Relaxed structures from a DFT study of Ga on Fe's site in Fe (Im-3m)

They can include metastable forms and reference structures, such as a clean host or a free molecule. Learned potentials proposed many of the starting structures, and made any amorphous part.

A periodic cell (Fe127Ga, net moment 283.8 μB), relaxed in RPBE:
128
Lattice="0 11.4422 0 11.4422 0 0 0 0 -11.4422" pbc="T T T"
Fe 0 0 -11.432
Fe 5.721 5.721 -11.441
Fe 4.292 1.43 -10.012
Fe 7.151 1.43 -10.012
Fe 1.453 1.453 -10.034
Fe 9.989 1.453 -10.034
Fe 1.43 4.292 -10.012
Fe 4.293 4.293 -10.014
Fe 7.149 4.293 -10.014
Fe 10.012 4.292 -10.012
Fe 4.293 7.149 -10.014
Fe 7.149 7.149 -10.014
Fe 1.43 7.151 -10.012
Fe 10.012 7.151 -10.012
Fe 1.453 9.989 -10.034
Fe 4.292 10.012 -10.012
Fe 7.151 10.012 -10.012
Fe 9.989 9.989 -10.034
Ga 0 0 -8.582
Fe 2.85 0 -8.582
Fe 5.721 0 -8.582
Fe 8.592 0 -8.582
Fe 0 2.85 -8.582
Fe 2.867 2.867 -8.582
Fe 5.721 2.863 -8.582
Fe 8.576 2.867 -8.582
Fe 0 5.721 -8.582
Fe 2.863 5.721 -8.582
Fe 5.721 5.721 -8.582
Fe 8.579 5.721 -8.582
Fe 0 8.592 -8.582
Fe 2.867 8.576 -8.582
Fe 5.721 8.579 -8.582
Fe 8.576 8.576 -8.582
Fe 4.292 1.43 -7.152
Fe 7.151 1.43 -7.152
Fe 1.43 4.292 -7.152
Fe 10.012 4.292 -7.152
Fe 1.43 7.151 -7.152
Fe 10.012 7.151 -7.152
Fe 4.292 10.012 -7.152
Fe 7.151 10.012 -7.152
Fe 1.453 1.453 -7.129
Fe 9.989 1.453 -7.129
Fe 4.293 4.293 -7.149
Fe 7.149 4.293 -7.149
Fe 4.293 7.149 -7.149
Fe 7.149 7.149 -7.149
Fe 1.453 9.989 -7.129
Fe 9.989 9.989 -7.129
Fe 0 0 -5.732
Fe 2.867 0 -5.715
Fe 5.721 0 -5.718
Fe 8.576 0 -5.715
Fe 0 2.867 -5.715
Fe 2.871 2.871 -5.71
Fe 5.721 2.866 -5.716
Fe 8.571 2.871 -5.71
Fe 0 5.721 -5.718
Fe 2.866 5.721 -5.716
Fe 5.721 5.721 -5.723
Fe 8.577 5.721 -5.716
Fe 0 8.576 -5.715
Fe 2.871 8.571 -5.71
Fe 5.721 8.577 -5.716
Fe 8.571 8.571 -5.71
Fe 1.43 1.43 -4.29
Fe 4.293 1.432 -4.288
Fe 7.149 1.432 -4.288
Fe 10.012 1.43 -4.29
Fe 1.432 4.293 -4.288
Fe 4.296 4.296 -4.285
Fe 7.146 4.296 -4.285
Fe 10.01 4.293 -4.288
Fe 1.432 7.149 -4.288
Fe 4.296 7.146 -4.285
Fe 7.146 7.146 -4.285
Fe 10.01 7.149 -4.288
Fe 1.43 10.012 -4.29
Fe 4.293 10.01 -4.288
Fe 7.149 10.01 -4.288
Fe 10.012 10.012 -4.29
Fe 0 0 -2.861
Fe 2.863 0 -2.861
Fe 5.721 0 -2.861
Fe 8.579 0 -2.861
Fe 0 2.863 -2.861
Fe 2.866 2.866 -2.861
Fe 5.721 2.859 -2.861
Fe 8.577 2.866 -2.861
Fe 0 5.721 -2.861
Fe 2.859 5.721 -2.861
Fe 5.721 5.721 -2.861
Fe 8.583 5.721 -2.861
Fe 0 8.579 -2.861
Fe 2.866 8.577 -2.861
Fe 5.721 8.583 -2.861
Fe 8.577 8.577 -2.861
Fe 1.43 1.43 -1.431
Fe 4.293 1.432 -1.433
Fe 7.149 1.432 -1.433
Fe 10.012 1.43 -1.431
Fe 1.432 4.293 -1.433
Fe 4.296 4.296 -1.436
Fe 7.146 4.296 -1.436
Fe 10.01 4.293 -1.433
Fe 1.432 7.149 -1.433
Fe 4.296 7.146 -1.436
Fe 7.146 7.146 -1.436
Fe 10.01 7.149 -1.433
Fe 1.43 10.012 -1.431
Fe 4.293 10.01 -1.433
Fe 7.149 10.01 -1.433
Fe 10.012 10.012 -1.431
Fe 2.867 0 -0.006
Fe 5.721 0 -0.003
Fe 8.576 0 -0.006
Fe 0 2.867 -0.006
Fe 2.871 2.871 -0.011
Fe 5.721 2.866 -0.005
Fe 8.571 2.871 -0.011
Fe 0 5.721 -0.003
Fe 2.866 5.721 -0.005
Fe 8.577 5.721 -0.005
Fe 0 8.576 -0.006
Fe 2.871 8.571 -0.011
Fe 5.721 8.577 -0.005
Fe 8.571 8.571 -0.011

A periodic cell (Fe127Ga, net moment 264.9 μB), relaxed in PBEsol:
128
Lattice="0 11.1466 0 11.1466 0 0 0 0 -11.1466" pbc="T T T"
Fe 0 0 -11.129
Fe 1.421 1.421 -9.781
Fe 4.183 1.395 -9.755
Fe 6.964 1.395 -9.755
Fe 9.726 1.421 -9.781
Fe 1.395 4.183 -9.755
Fe 4.182 4.182 -9.755
Fe 6.965 4.182 -9.755
Fe 9.752 4.183 -9.755
Fe 1.395 6.964 -9.755
Fe 4.182 6.965 -9.755
Fe 6.965 6.965 -9.755
Fe 9.752 6.964 -9.755
Fe 1.421 9.726 -9.781
Fe 9.726 9.726 -9.781
Fe 4.183 9.752 -9.755
Fe 6.964 9.752 -9.755
Ga 0 0 -8.36
Fe 2.769 0 -8.36
Fe 5.573 0 -8.36
Fe 8.378 0 -8.36
Fe 0 2.769 -8.36
Fe 2.793 2.793 -8.36
Fe 5.573 2.787 -8.36
Fe 8.354 2.793 -8.36
Fe 0 5.573 -8.36
Fe 2.787 5.573 -8.36
Fe 5.573 5.573 -8.36
Fe 8.359 5.573 -8.36
Fe 0 8.378 -8.36
Fe 2.793 8.354 -8.36
Fe 5.573 8.359 -8.36
Fe 8.354 8.354 -8.36
Fe 4.183 1.395 -6.965
Fe 6.964 1.395 -6.965
Fe 1.395 4.183 -6.965
Fe 4.182 4.182 -6.965
Fe 6.965 4.182 -6.965
Fe 9.752 4.183 -6.965
Fe 1.395 6.964 -6.965
Fe 4.182 6.965 -6.965
Fe 6.965 6.965 -6.965
Fe 9.752 6.964 -6.965
Fe 4.183 9.752 -6.965
Fe 6.964 9.752 -6.965
Fe 1.421 1.421 -6.939
Fe 9.726 1.421 -6.939
Fe 1.421 9.726 -6.939
Fe 9.726 9.726 -6.939
Fe 0 0 -5.591
Fe 2.793 0 -5.567
Fe 5.573 0 -5.573
Fe 8.354 0 -5.567
Fe 0 2.793 -5.567
Fe 2.793 2.793 -5.567
Fe 5.573 2.788 -5.572
Fe 8.353 2.793 -5.567
Fe 0 5.573 -5.573
Fe 2.788 5.573 -5.572
Fe 5.573 5.573 -5.572
Fe 8.359 5.573 -5.572
Fe 0 8.354 -5.567
Fe 2.793 8.353 -5.567
Fe 5.573 8.359 -5.572
Fe 8.353 8.353 -5.567
Fe 1.395 1.395 -4.177
Fe 4.182 1.395 -4.178
Fe 6.965 1.395 -4.178
Fe 9.752 1.395 -4.177
Fe 1.395 4.182 -4.178
Fe 4.183 4.183 -4.177
Fe 6.964 4.183 -4.177
Fe 9.752 4.182 -4.178
Fe 1.395 6.965 -4.178
Fe 4.183 6.964 -4.177
Fe 6.964 6.964 -4.177
Fe 9.752 6.965 -4.178
Fe 1.395 9.752 -4.177
Fe 4.182 9.752 -4.178
Fe 6.965 9.752 -4.178
Fe 9.752 9.752 -4.177
Fe 0 0 -2.787
Fe 2.787 0 -2.787
Fe 5.573 0 -2.787
Fe 8.359 0 -2.787
Fe 0 2.787 -2.787
Fe 2.788 2.788 -2.787
Fe 5.573 2.788 -2.787
Fe 8.359 2.788 -2.787
Fe 0 5.573 -2.787
Fe 2.788 5.573 -2.787
Fe 5.573 5.573 -2.787
Fe 8.358 5.573 -2.787
Fe 0 8.359 -2.787
Fe 2.788 8.359 -2.787
Fe 5.573 8.358 -2.787
Fe 8.359 8.359 -2.787
Fe 1.395 1.395 -1.396
Fe 4.182 1.395 -1.395
Fe 6.965 1.395 -1.395
Fe 9.752 1.395 -1.396
Fe 1.395 4.182 -1.395
Fe 4.183 4.183 -1.396
Fe 6.964 4.183 -1.396
Fe 9.752 4.182 -1.395
Fe 1.395 6.965 -1.395
Fe 4.183 6.964 -1.396
Fe 6.964 6.964 -1.396
Fe 9.752 6.965 -1.395
Fe 1.395 9.752 -1.396
Fe 4.182 9.752 -1.395
Fe 6.965 9.752 -1.395
Fe 9.752 9.752 -1.396
Fe 2.793 0 -0.006
Fe 5.573 0 -0.001
Fe 8.354 0 -0.006
Fe 0 2.793 -0.006
Fe 2.793 2.793 -0.007
Fe 5.573 2.788 -0.001
Fe 8.353 2.793 -0.007
Fe 0 5.573 -0.001
Fe 2.788 5.573 -0.001
Fe 5.573 5.573 -0.002
Fe 8.359 5.573 -0.001
Fe 0 8.354 -0.006
Fe 2.793 8.353 -0.007
Fe 5.573 8.359 -0.001
Fe 8.353 8.353 -0.007
